{"compound": "monoclinic Ge2 Pt1 S2 Te2", "space_group": "C2/m, monoclinic", "system": "freestanding sheet, 1-layer-thick film", "method": "BEEF-vdW", "ionization potential (IP) [eV]": 6.1}
{"compound": "zircon LuVO4", "system": "(1 0 0) facet, slab thickness = 7.0 Å", "method": "r2SCAN+D3(BJ)-ATM", "ionization potential (IP) [eV]": 7.7}
{"compound": "Ga3AlPAs3", "space_group": "P3m1", "system": "(11-20) surface, 9.9 Å film", "method": "GGA-PBEsol", "ionization potential (IP) [eV]": 5.3}
{"compound": "trigonal I1 La1 Pt1", "space_group": "P-3m1, trigonal", "system": "freestanding sheet, 1-layer-thick film", "method": "r2SCAN+D3(BJ)", "ionization potential (IP) [eV]": 5.4}
{"compound": "Pb4Cd2S3Se3", "space_group": "C2/m", "system": "(010) surface, 18.5 Å film", "method": "DFT-LDA", "ionization potential (IP) [eV]": 4.6}
{"compound": "monoclinic Cl6 Pb2 Pd1", "space_group": "P2_1/c, monoclinic", "system": "(0 0 1) facet, slab thickness = 16.1 Å", "method": "HSE", "ionization potential (IP) [eV]": 7.2}
{"compound": "trigonal Br6 Cr1 Mg1 Rb1", "space_group": "P312, trigonal", "system": "(11-20) facet, slab thickness = 10.0 Å", "method": "HSE", "ionization potential (IP) [eV]": 7.4}
{"compound": "F4 O2 Rb2 Te1", "system": "(110)-oriented slab, t_film ≈ 10 Å, surface ∥ parent {10-10}_hex", "method": "GGA-PBEsol", "ionization potential (IP) [eV]": 5.8}
{"compound": "orthorhombic Ge1 S1 Se1 Sn1", "space_group": "Pmmn, orthorhombic", "system": "(1 0 0) facet, slab thickness = 8.0 Å", "method": "GGA-PBEsol", "ionization potential (IP) [eV]": 4.6}
{"compound": "trigonal Al2 B3 Ga1 N6", "space_group": "P31m, trigonal", "system": "(10-10) facet, slab thickness = 4.3 Å", "method": "GGA-PBEsol", "ionization potential (IP) [eV]": 5.0}
{"compound": "monoclinic Ge1 Pd1 Zr1", "space_group": "P2_1/m, monoclinic", "system": "(0 1 0) facet, slab thickness = 3.9 Å", "method": "r2SCAN+SOC", "ionization potential (IP) [eV]": 4.6}
{"compound": "Cs2 F5 Mo1 O1", "system": "(100)-oriented slab, t_film ≈ 10 Å, surface ∥ parent {110}_cubic, outermost F → Br", "method": "HSE12", "ionization potential (IP) [eV]": 6.6}
{"compound": "trigonal As2 Mg1 O6", "space_group": "P-31m, trigonal", "system": "(11-20) facet, slab thickness = 9.6 Å", "method": "DFT-LDA", "ionization potential (IP) [eV]": 7.9}
{"compound": "tetragonal As1 Au1 Sr1", "space_group": "I4_1md, tetragonal", "system": "(1 1 0) facet, slab thickness = 4.6 Å", "method": "HLE17", "ionization potential (IP) [eV]": 4.2}
{"compound": "HgZn3S3Se", "space_group": "R3m", "system": "(11-20) surface, 7.8 Å film", "method": "HSE", "ionization potential (IP) [eV]": 6.5}
{"compound": "rhombohedral Ba1 Bi2 Li4", "space_group": "R-3m, rhombohedral", "system": "(11-20) facet, slab thickness = 12.1 Å", "method": "DFT-LDA", "ionization potential (IP) [eV]": 3.6}
{"compound": "rhombohedral H1 S2 Ta1", "space_group": "R3m, rhombohedral", "system": "freestanding sheet, 2-layer-thick film", "method": "HSE12", "ionization potential (IP) [eV]": 7.0}
{"compound": "orthorhombic Cd3 Mg2 Se2 Te3", "space_group": "Imm2, orthorhombic", "system": "(0 1 0) facet, slab thickness = 8.9 Å", "method": "HSE", "ionization potential (IP) [eV]": 6.1}
{"compound": "Mn1 Pt2 Se6", "system": "point defect P_Se (next to 1 Mn and 2 Pt) in a sheet, sublattice concentration 1/18", "method": "HSE", "remark": "doubtful", "ionization potential (IP) [eV]": 5.8}
{"compound": "monoclinic Ge1 Li2 Pb1 S3 Se1", "space_group": "Cm, monoclinic", "system": "(0 1 0) facet, slab thickness = 9.2 Å", "method": "HSE03", "ionization potential (IP) [eV]": 5.6}
{"compound": "Cd2 Hg1 Mg1 Te4", "system": "(11-20)-oriented slab, ca. 9 Å thick, outermost tellurium exchanged for sulfur", "method": "GGA-PBEsol", "ionization potential (IP) [eV]": 5.5}
{"compound": "Cd2SSe", "space_group": "I41/amd", "system": "(110) surface, 3.9 Å film", "method": "r2SCAN+SOC", "ionization potential (IP) [eV]": 5.5}
{"compound": "O6 S2 Sr1", "system": "freestanding sheet", "method": "DFT-LDA", "ionization potential (IP) [eV]": 8.3}
{"compound": "monoclinic Hf1 O6 Pb1 Sr2", "space_group": "P2_1/c, monoclinic", "system": "(0 1 0) facet, slab thickness = 8.8 Å", "method": "r²SCAN", "ionization potential (IP) [eV]": 6.3}
{"compound": "tetragonal Ag1 F1 Ra1 S1", "space_group": "P4/nmm, tetragonal", "system": "(1 0 0) facet, slab thickness = 4.3 Å", "method": "r²SCAN", "ionization potential (IP) [eV]": 4.0}
{"compound": "Cd1 F6 Hf1", "system": "(001)-oriented slab, ca. 8 Å thick, outermost fluorine exchanged for bromine", "method": "GGA-PBEsol", "ionization potential (IP) [eV]": 7.7}
{"compound": "monoclinic Al1 Ga2 Li3 O6", "space_group": "Cm, monoclinic", "system": "(0 1 0) facet, slab thickness = 9.2 Å", "method": "r²SCAN", "ionization potential (IP) [eV]": 6.2}
{"compound": "Ga3 In1 S1 Se3", "system": "freestanding sheet", "method": "r²SCAN", "ionization potential (IP) [eV]": 6.1}
{"compound": "Hf2 S5 Se1 Sn1", "system": "substitutional vanadium impurity at the Hf site (next to 6 S) in a sheet, sublattice concentration 1/6", "method": "HSE", "ionization potential (IP) [eV]": 6.8}
{"compound": "InGaBP3", "space_group": "Cm", "system": "(010) surface, 5.5 Å film", "method": "HSE", "ionization potential (IP) [eV]": 5.7}
{"compound": "orthorhombic As4 In5 P1", "space_group": "Imm2, orthorhombic", "system": "(1 0 0) facet, slab thickness = 6.4 Å", "method": "GGA-PBEsol", "ionization potential (IP) [eV]": 5.0}
{"compound": "rock-salt PbPo", "system": "(1 1 0) facet, slab thickness = 11.6 Å", "method": "r2SCAN+rVV10", "ionization potential (IP) [eV]": 4.6}